Simulation summary

| Crystal | Symmetry | Case | Functional | Remark | Result |
|---|---|---|---|---|---|
| WRuCo | P63/mmc | - | DFT-r2SCAN | - | DOS within ~0.2 eV of EF 0.533 states/eV per atom |
| As2Ca4CdMgP2 | Cm | - | DFT-r2SCAN | - | atomic volume 24.7 Å³ per atom |
| lithium hexachloroniobate | R-3 | - | SevenNet-l3i5 (machine-learned potential) | without LO-TO splitting | ω_max(Γ) 350 cm^-1 |
| Ba2CuO3 | Immm | uniaxial [010] strain of +1.2% | DFT-PBEsol | - | DOS within ~0.2 eV of EF 0.117 states/eV per atom; E_strain 0.817 meV per atom; uniaxial stress (+ tensile, − compressive) 1.445 GPa |
| Mo4Zr | I4/m | at the lattice parameters of Ta4Zr | WC | - | DOS within ~0.2 eV of EF 0.676 states/eV per atom |
| Co4MoPt | F-43m | - | DFT-r2SCAN | doubtful | wavenumber of the lowest-lying optical phonon at the Brillouin zone centre (negative if imaginary) -247.0 cm^-1 |
| TFE | P21/c | at 4 GPa | BLYP+D3(BJ) | - | atomic volume 10.5 Å³ per atom |
| C8Cr3Hf2Ta3 | P2/m | uniaxial [001] strain of +3% | DFT-HSE06 | - | DOS within ~0.4 eV of EF 0.181 states/eV per atom; spin polarization around the Fermi energy 30.56 %; largest local spin magnetic moment μ_spin 2.462 Bohr magnetons |
| Cd3Mg2Se4Te | R3m | - | DFT-HSE06 | - | atomic volume 29.2 Å³ per atom |
| Rb2NaFeBr6 | Fm-3m | - | DFT-HSE06 | not the ground state | largest local spin magnetic moment μ_spin 4.035 Bohr magnetons |
| Ge2HfMo2Ta | P4mm | - | MS-B86bl | - | DOS within ~0.2 eV of EF 0.693 states/eV per atom |
| Al6MgSc | P4/mmm | under biaxial strain of +1% in the (001) plane, other dimensions fixed | DFT-HSE06 | - | calculated bandgap 0.00 eV |
| lead orthogermanate | P21/c | - | DFT-r2SCAN | - | density 8.089 g/cm³; ⟨dNN⟩ 1.923 angstrom; a-axis lattice constant 5.936 angstrom; b 7.495 angstrom; unit-cell edge length c 11.58 angstrom; conventional-cell β 118.6 degrees |
| Ca3Y | P4/mmm | - | optPBE-vdW | - | ΔHf 0.08 eV atom⁻¹ |
| FeSb2O6 | P-31m | - | PET-OMat-S (machine-learned potential) | - | wavenumber of the lowest-lying optical phonon at the Brillouin zone centre (negative if imaginary) 121.2 cm^-1 |
| Rh2Si2U | I4/mmm | +2.4% isotropic strain within the (110) plane | DFT-HSE06 | - | calculated bandgap 0.00 eV |
| CaNaNbO6Pb | F-43m | at the lattice parameters of NaSrPbNbO6 | DFT-r2SCAN | doubtful | harmonic mean of the directional hole effective masses 1.496 m_e |
| Al6TiW2 | C222 | at 12 GPa | SOGGA | - | DOS within ~0.2 eV of EF 0.761 states/eV per atom |
| BMg2Pd6 | Fm-3m | - | PET-MAD-S 1.6 (machine-learned potential) | - | vL (polycrystal) 4.846 km s⁻¹; transverse wave speed cT in a polycrystalline solid 2.491 km s⁻¹; Debye temperature from elastic constants 339.7 K |
| Co6TaTi | Pmm2 | +1% isotropic strain within the (001) plane | DFT-PBEsol | - | total magnetic moment per atom 0.57 μB per atom |
| AgCrI6Rb2 | P-3m1 | NSP calculation | DFT-r2SCAN | - | energy referenced to the state obtained from a ferromagnetic (FM) initial guess 2939 meV per Cr atom |
| C8H12P4 | P-1 | - | HSE06+D3 | - | density 1.241 g/cm³; ⟨dNN⟩ 1.255 angstrom; a-axis lattice constant 5.703 angstrom; b 6.808 angstrom; unit-cell edge length c 8.435 angstrom; average first-shell bond length around the P site 1.721 angstrom |
| CdSbTi4 | P-6m2 | - | MS2 | - | DOS within ~0.2 eV of EF 1.015 states/eV per atom |
| AgAuPd8 | P2/m | - | EAM (force field) | - | bulk modulus B 179 GPa |
| K2CdGeSe3S | Cmm2 | - | DFT-r2SCAN | - | ΔHf -0.97 eV atom⁻¹ |
| RuSb2U | P4/nmm | - | BEEF-vdW | doubtful | atomic volume 22.8 Å³ per atom |
| CaSe2 | C2/c | - | DFT-r2SCAN | - | Hill-averaged shear modulus GH 21.25 GPa; Hill Young's modulus EH 54.81 GPa; ν_VRH 0.290; vL (polycrystal) 4.125 km s⁻¹; transverse wave speed cT in a polycrystalline solid 2.244 km s⁻¹ |
| Co2HfP2 | I4/mmm | - | DFT-PBEsol | - | wavenumber of the lowest-lying optical phonon at the Brillouin zone centre (negative if imaginary) 125.2 cm^-1 |
| CdMg4S6Sn | P2/m | at the lattice parameters of Mg4CdZnS6 | SCAN0 | - | calculated minimum direct band gap 3.503 eV |
| N2PbTi4Zn | P-6m2 | under biaxial strain of +1.6% in the (0001) plane, other dimensions fixed | DFT (LDA) | - | DOS within ~0.2 eV of EF 0.588 states/eV per atom; E_strain 7.156 meV per atom; half-trace of the in-plane stress tensor (compression negative) 5.395 GPa |
| Co4Fe3Ni3 | P3m1 | - | DFT-r2SCAN | - | DOS within ~0.2 eV of EF 0.809 states/eV per atom; spin polarization around the Fermi energy -67.43 %; largest local spin magnetic moment μ_spin 2.868 Bohr magnetons |
| In4S2Se3Te | Pm | at 4.5 GPa | HLE17 | - | median optical transition energy 4.116 eV |